First-principles data

Within r2SCAN+U+rVV10 shifted to the HSE06 gap, KNpVBr6 (space group P-31c) is found to have a refractive index at 589 nm (E ⊥ c) of 1.81 and a nc(589 nm) of 1.76.